Computed values

Ba2LaNbO6 (P21/c), neutral O vacancy (site 3 of 3), 40-atom cell, from the pure elements
functional: DFT (PBEsol)
formation energy: 6.3 eV

ordered Ga0.8Al0.2Sb (Cm), neutral Ga antisite on the Sb site (site 5 of 5), 30-atom cell, from the pure elements
functional: DFT-LDA
remark: doubtful: it includes the strain energy of another functional's geometry
formation energy: 1.2 eV

La8Ge3AsTe4 (R-3m), neutral Te vacancy (site 2 of 2), 32-atom cell, from the pure elements
functional: r2SCAN+rVV10
formation energy: 4.7 eV

ZrNb2MoS8 (P3m1), neutral S monovacancy (site 6 of 8), 36-atom cell, from the pure elements
functional: DFT-LDA
remark: doubtful: it includes the strain energy of another functional's geometry
formation energy: 3.4 eV

KNaWO2F4 (P4/nmm), neutral O vacancy (site 1 of 2), 36-atom cell, from the pure elements
functional: DFT (PBEsol)
formation energy: 3.9 eV

ordered Ga0.125Al0.875N (Amm2), neutral N monovacancy (site 1 of 6), 48-atom cell, from the pure elements
functional: PET-OMat-S (machine-learned potential)
formation energy: 3.4 eV

Ti2Hf3C3N2 (R3m), neutral C vacancy (site 3 of 3), 40-atom cell, from the pure elements
functional: r2SCAN+SOC
remark: doubtful: it includes the strain energy of another functional's geometry
formation energy: 1.9 eV

Fe6BSi2 (P31m), neutral Fe monovacancy (13-fold site), 27-atom cell, from the pure elements
functional: DFT-LDA
remark: doubtful: it includes the strain energy of another functional's geometry
formation energy: 1.7 eV

CaCu2Al (P63/mmc), neutral Ca antisite on the Al site, 32-atom cell, from the pure elements
functional: DFT (PBEsol)
remark: doubtful
formation energy: 2.1 eV

Y3Pt2Zn9 (C2/m), neutral Pt antisite on the Zn site (5-fold site), 28-atom cell, from the pure elements
functional: DFT (r2SCAN)
formation energy: -1.1 eV

La2PdCuGe2 (P-6m2), neutral Pd self-interstitial, 24-atom cell, from the pure elements
functional: r2SCAN+SOC
formation energy: 0.7 eV

MoRu3Ni4 (Cm), neutral Ru monovacancy (next to 3 Mo, 3 Ni and 6 Ru), 24-atom cell, from the pure elements
functional: DFT (r2SCAN)
formation energy: 1.6 eV

Ca2AgO6At (R3), neutral Ag monovacancy, 40-atom cell, from the pure elements
functional: hybrid DFT (HSE06)
remark: doubtful: it includes the strain energy of another functional's geometry
formation energy: 1.6 eV

MoRu2Si (P4/mmm), neutral Mo antisite on the Si site, 32-atom cell, from the pure elements
functional: r2SCAN+SOC
formation energy: 2.1 eV

CrNbCN (P4/mmm), neutral O in an interstitial position, 32-atom cell, from the pure elements
functional: OFR2
remark: doubtful: it includes the strain energy of another functional's geometry
formation energy: 2.1 eV

Pt3Se4Te2, neutral Te vacancy (site 2 of 2) in a sheet, 27-atom cell, from the pure elements
functional: DFT (r2SCAN)
formation energy: 2.0 eV

Cd2SnS2Se (P3m1), neutral Sn monovacancy, 24-atom cell, from the pure elements
functional: DFT (PBEsol)
remark: doubtful
formation energy: 1.0 eV

Ru6IrAg (P4/mmm), neutral Ir antisite on the Ag site, 32-atom cell, from the pure elements
functional: PET-OMat-S (machine-learned potential)
formation energy: -2.3 eV

Ca2CdAs2 (Cmc21), neutral As monovacancy (6-fold site), 30-atom cell, from the pure elements
functional: DFT (PBEsol)
remark: doubtful
formation energy: 2.3 eV

Ti3CS (Cmcm), neutral C monovacancy, 30-atom cell, from the pure elements
functional: MACE-MPA-0 (machine-learned potential)
formation energy: 2.1 eV

Ta3W3Mo (R3m), neutral Mo monovacancy, 28-atom cell, from the pure elements
functional: DFT (PBEsol)
formation energy: 4.9 eV

Au7AgIn6Sn2 (Pmm2), neutral Ag-on-Sn antisite (next to 2 Ag and 5 Au), 32-atom cell, from the pure elements
functional: hybrid DFT (HSE06)
remark: doubtful: it includes the strain energy of another functional's geometry
formation energy: 0.0 eV

ordered W0.5Mo0.5S1.5Te0.5 (R3m), neutral S antisite on the Mo site, 24-atom cell, from the pure elements
functional: r2SCAN+rVV10
formation energy: 4.5 eV

LaRuNAs (P4/nmm), neutral La self-interstitial, 32-atom cell, from the pure elements
functional: PET-OMAD-S (machine-learned potential)
formation energy: 1.5 eV